DFT results

titanium rhodium arsenide TiRhAs in P-62m, (10-10) surface, 16.7 Å film; DFT-HSE06 (remark: doubtful: it includes the strain energy of another functional's geometry); γ_surf 2.1 J/m²
(010)-oriented Bi₃PS₃ surface in P2₁/m, 4.1 Å film; PET-OMat-S (machine-learned potential); γ_surf 0.2 J/m²
(100)-oriented Tl₂PdBr₂Cl₄ surface in I4/mmm, 10.4 Å film; DFT-PBEsol; γ_surf 0.1 J/m²
Rh8Cu in I4/mmm, (110) surface, 22.6 Å film; DFT-r2SCAN; γ_surf 2.5 J/m²
(11-20)-oriented intermetallic Rh₂Co₄Pt surface in R3m, 3.9 Å film; PET-OMat-S (machine-learned potential); γ_surf 2.3 J/m²
indium tin iodide InSnI₃ in C2/m, (110) surface, 8.6 Å film; r2SCAN-L (remark: doubtful: it includes the strain energy of another functional's geometry); γ_surf 0.1 J/m²
indium aluminum telluride InAlTe₃ in P2₁/c, (010) surface, 16.2 Å film; DFT-r2SCAN; γ_surf 0.2 J/m²
(110)-oriented intermetallic Ca₂AgIn surface in Fm-3m, 5.3 Å film; HISS (remark: doubtful: it includes the strain energy of another functional's geometry); γ_surf 0.6 J/m²
Cs2PdSb2 in Cmcm, (010) surface, 15.1 Å film; HISS (remark: doubtful: it includes the strain energy of another functional's geometry); γ_surf 0.2 J/m²
Hf3Se4 in C2/m, (110) surface, 13.7 Å film; DFT-PBEsol; γ_surf 0.9 J/m²
indium palladium antimonide InPd₄Sb₃ in Imm2, (010) surface, 11.2 Å film; MS-B86bl (remark: doubtful: it includes the strain energy of another functional's geometry); γ_surf 1.1 J/m²
(0001)-oriented Bi₃Se₃O surface in P6₃/m, 12.1 Å film; DFT-r2SCAN; γ_surf 0.2 J/m²